Computed values

The reaction Al-N + HF → Al-F + H-N of one molecule with one Al-N bond in vitreous AlN (at one 1.86 Å bond picked for a low product, with the attacked Al bonded to 4 N, and the leaving N to 4 Al at angles of 94°, 101° and 139° to the bond) was studied in r2SCAN+rVV10 (remark: this method missed its lab check on reaction energies; a learned potential made the glass; other bonds change too; the search is unsure in glasses with a metal; the molecule falls apart with no barrier; the attacked bond doesn't fully break), where its reaction energy (from the free gas and the empty glass, negative if favourable) equals -2.73 eV.
MoCl5 adsorbed on a full inhibitor layer of hexafluoroacetylacetone (enol) (bound by Hhfac → C5HO2F6* + ½ H2; 2.6 per nm²) on bare Mo(110) slab (slab cell with a surface area of 1.54 nm²) was studied in transition-state theory on optB88-vdW//r2SCAN+rVV10 (remark: not checked against measurements; the adsorbed precursor has a lower state, perhaps behind a barrier; with estimated vibrations), where its log10 of the rate constant of molecular desorption in s⁻¹ (250 °C) equals 12.2.
One impact of a neutral 14.3 eV Xe atom on bare Pt(111) (incident at 45° from the normal, on a line that passes 0.94 Å from Pt at the top and 1.90 Å from Pt at the top, slab at 0 K, at the moment of the greatest force on the projectile) was studied in RPBE on r2SCAN geometries (remark: not checked against measurements; one trajectory, not a mean), where its potential energy (relative to the slab at rest and the projectile far away) equals 6.17 eV.
a pair of neutral C and Re atoms in vacuum (lowest state found, φ defined by V(r) = (Z_1Z_2e²/4πε_0r)φ(r)) was studied in scalar-relativistic r2SCAN (remark: not checked against measurements; lacks spin-orbit coupling, which matters here), where its screening function (0.8 Å apart) equals 0.0153, its screening function (0.9 Å apart) equals 0.00974, its screening function (1 Å apart) equals 0.00594, its screening function (1.1 Å apart) equals 0.00330, its screening function (1.2 Å apart) equals 0.00148 and its screening function (1.3 Å apart) equals 0.000231.